1. NiSi (space group Pnma), Ag dissolved, element-rich limits at μ_i = μ_i(pure element) or where a vacancy formation energy reaches zero, other compounds neglected: optB86b-vdW on r²SCAN geometries (remark: the same calculation in r2SCAN missed its lab check; this route is in doubt) Q (V_Ni mechanism, equilibrium, Ni-rich, from the most stable site) 5.99 eV, Q (V_Si mechanism, equilibrium, Ni-rich, from the most stable site) 2.17 eV, Q (V_Ni mechanism, equilibrium, Si-rich, from the most stable site) 3.29 eV, Q (V_Si mechanism, equilibrium, Si-rich, from the most stable site) 3.40 eV
2. NiAl (space group Pm-3m), Zr dissolved, element-rich limits at μ_i = μ_i(pure element) or where a vacancy formation energy reaches zero, other compounds neglected: r2SCAN meta-GGA (remark: this method missed its lab check; this route is in doubt) Q (V_Ni mechanism, equilibrium, Ni-rich, from the most stable site) 6.59 eV, Q (V_Al mechanism, equilibrium, Ni-rich, from the most stable site) 2.69 eV, Q (V_Ni mechanism, equilibrium, Al-rich, from the most stable site) 3.42 eV, Q (V_Al mechanism, equilibrium, Al-rich, from the most stable site) 3.75 eV